DFT results

With rVV10, we obtain for Nb2Mo2SSe7 (space group P3m1) a mean atomic volume of 21.8 Å³/atom.
With GGA-PBEsol, we obtain for RhIn2 (space group I4/mcm) a bulk modulus K of 93 GPa.
Calculations on InBrCl2 (space group #1) with HSE06+D3 yield a wavenumber of the lowest-lying optical phonon at the Brillouin zone centre (negative if imaginary) of 59.48 cm-1.
With HSE, we obtain for ordered Ca3Mg0.5Cd1.5In (space group #107) a DOS within ~0.4 eV of EF of 0.504 states/eV per atom.